- oxygen vacancy near the a-Al2O3/a-InGaZn4O7 interface, 5.1 Å into the amorphous Al2O3 from interface 2, at a site bonded to 3 Al: HSE06 (remark: one site in one model; one charge is only metastable; this method missed its lab check) thermodynamic transition level ε(+1/0) relative to the valence band maximum of amorphous InGaZn4O7 3.45 eV, E_c − E(+1/0), amorphous InGaZn4O7 -0.98 eV, thermodynamic transition level ε(+1/0) relative to the valence band maximum of amorphous Al2O3 3.27 eV, E_c − E(+1/0), amorphous Al2O3 2.17 eV
- H interstitial near the amorphous HfO2/amorphous InGaZn4O7 interface, 3.4 Å into the amorphous InGaZn4O7 from interface 1, bonded to 1 O at charge +1, bonded to 2 Zn at charge -1: r²SCAN (remark: one site in one model; one charge is only metastable; a charge may be bound only by the small cell; the same calculation in HSE06 missed its lab check) thermodynamic transition level ε(+1/0) relative to the valence band maximum of amorphous InGaZn4O7 4.21 eV